First-principles data

compound; space group; case; theory; remark; result
strontium platinum arsenide SrPt₂As₂; P4/nmm; -; r2SCAN meta-GGA; -; bandwidth of hyperbolic dispersion 0.00 eV
Mo₂FePt intermetallic; P4/mmm; -; r2SCAN meta-GGA; -; "main component Vzz of the EFG tensor at Mo 0.42 ×10²¹ V/m²; Mo quadrupolar coupling constant CQ (absolute value) 0.223 MHz; highest ν_NQR(Mo) 0.067 MHz"
barium copper oxide BaCu₂O₂; I4₁/amd; Ba self-interstitial, at the allowed chemical potentials that minimize its formation energy; r2SCAN with HSE06 band edges; further charges may be stable; "ΔEf(q = +2) with the Fermi energy at the VBM -0.10 eV; ΔEf(q = +1) with the Fermi energy at the VBM 2.39 eV; ΔEf(q = 0) with the Fermi energy at the VBM 4.93 eV"
Sc₄C₃ (110)/LaOF (100); -; -; r2SCAN+rVV10; -; interfacial dipole 1.31 eV
Mg₄Pd₃Au₂ intermetallic; C2/m; -; r2SCAN meta-GGA; -; "main component Vzz of the EFG tensor at Au 13.5 ×10²¹ V/m²; asymmetry parameter η of the Au EFG tensor 0.53; Au quadrupolar coupling constant CQ (absolute value) 179 MHz; highest ν_NQR(Au) 93.5 MHz"
TaW intermetallic; Cm; -; r2SCAN meta-GGA; -; "lowest-energy plasmon 22.76 eV; bandwidth of hyperbolic dispersion 0.00 eV"
sillimanite (Al₂SiO₅); Pnma; substitutional Ti on the Al site, 4c position, (x, y, z) = (0.15, 0.25, 0.36), growth chemical potentials minimizing the defect's E_form; r2SCAN with HSE06 band edges; -; formation energy for EF in the middle of the band gap 0.21 eV
AuInGa₂ intermetallic; R3m; -; r2SCAN meta-GGA; -; "main component Vzz of the EFG tensor at Au 12.9 ×10²¹ V/m²; asymmetry parameter η of the Au EFG tensor 0.00; Au quadrupolar coupling constant CQ (absolute value) 171 MHz; highest ν_NQR(Au) 85.4 MHz"
TaVRhIr intermetallic; I4̄m2; -; r2SCAN meta-GGA; -; "Ir quadrupolar coupling constant CQ (absolute value) 22.7 MHz; highest ν_NQR(Ir) 12.0 MHz"
La₁₂Co₆Ga intermetallic; Im3̄; -; r2SCAN + spin-orbit coupling; -; orbital moment μL of La for spins parallel to the c axis -0.005 μB
TiPtSi; F-43m; -; r2SCAN meta-GGA; -; m* (hole polaron) 1.2 m0
calcium manganese selenide CaMnSe₂; R3̄m; -; r2SCAN + spin-orbit coupling; -; "orbital magnetic moment of manganese with spins along [0.50 1 0.15] 0.012 μB; orbital magnetic moment of manganese with spins along [0.50 1 −0.22] 0.012 μB"
zircon-type lutetium orthovanadate; -; substitutional Si on the vanadium site, at the allowed chemical potentials that minimize its formation energy; r2SCAN with HSE06 band edges; further charges may be stable; formation energy for EF in the middle of the band gap 0.74 eV
Ge₂As₂Se₅; P3̄m1; -; HSE06 + spin-orbit coupling; -; "undoped electrical conductivity over relaxation time along the a axis at 300 K 1.4e-05 ×10¹⁸ per Ω m s; intrinsic σ/τ along c at 300 K 1.9e-06 ×10¹⁸ per Ω m s"
Y₃Rh₂Ir₇ intermetallic; R3̄m; -; r2SCAN meta-GGA; -; main component Vzz of the EFG tensor at Rh -2.20 ×10²¹ V/m²
interface of Al₀.₃₁₂₅Ga₀.₆₈₇₅P₀.₈₁₂₅Sb₀.₁₈₇₅ with GaAs grown on GaAs(001); -; -; HSE06 + spin-orbit coupling; the electron barrier from the first layer into the second and hole barrier from the first layer into the second missed their lab checks; conduction band offset (GaAs relative to Al₀.₃₁₂₅Ga₀.₆₈₇₅P₀.₈₁₂₅Sb₀.₁₈₇₅) -0.140 eV
rhombohedral LaAlO3; R-3c; Ca on La's site next to Mg on Al's site; HSE06 hybrid DFT; a level of Ca_La–Mg_Al may be missing; "binding energy of the complex for EF at midgap (positive if bound) -0.15 eV; binding energy of the complex for EF at the CBM (positive if bound) -0.15 eV"
Zn2Si2As3P; C2; -; r2SCAN meta-GGA; -; m* (hole polaron) 0.32 m0
TiVPt2; P4/mmm; -; r2SCAN meta-GGA; -; density of states at the Fermi level 0.61 per eV per atom
LiAlGe (110)/Cu₂O (110); -; -; r2SCAN+rVV10; -; "work of separation 1.67 J m⁻²; interfacial dipole -0.38 eV"
TaN (101̄0) [P6̄2m]/Ru (101̄0); -; -; r2SCAN+rVV10; -; "work of separation 4.36 J m⁻²; minimum atom–atom distance between film and substrate 2.13 angstrom; work function difference (TaN minus Ru) -0.12 eV"
PtIrTe4; P2/m; -; r2SCAN+rVV10; -; "main component Vzz of the EFG tensor at Pt 8.86 ×10²¹ V/m²; asymmetry parameter η of the Pt EFG tensor 0.42; main component Vzz of the EFG tensor at Ir 10.6 ×10²¹ V/m²; asymmetry parameter η of the Ir EFG tensor 0.04; Ir quadrupolar coupling constant CQ (absolute value) 208 MHz; highest ν_NQR(Ir) 104 MHz"
Al₂Ge₂O₇; C2/c; substitutional Co on the Al site, at the allowed chemical potentials that minimize its formation energy; r2SCAN with HSE06 band edges; further charges may be stable; "ΔEf(q = +1) with the Fermi energy at the VBM -0.55 eV; ΔEf(q = 0) with the Fermi energy at the VBM 0.72 eV"
Mn(SO4)2; P-1; -; r2SCAN+U+rVV10; -; "S quadrupolar coupling constant CQ (absolute value) 8.72 MHz; highest ν_NQR(S) 4.43 MHz"